Formula; Symmetry; Functional; Result; observed
monoclinic potassium amide; P21/m; SCAN; density 1.78 g cm⁻³; density 1.62 g/cm³
tetragonal O5RuY2; I4/m; r²SCAN; "density 5.75 g cm⁻³; atomization energy per atom 6.41 eV/atom"; -
hexagonal DyYb; P-6m2; r²SCAN; "density 8.54 g cm⁻³; N(E_F) 1.199 per eV per atom"; -
tetragonal Pt2Sn; I4/mmm; r²SCAN+rVV10; "density 14.79 g cm⁻³; atomization energy per atom 5.63 eV/atom; N(E_F) 0.33 per eV per atom"; -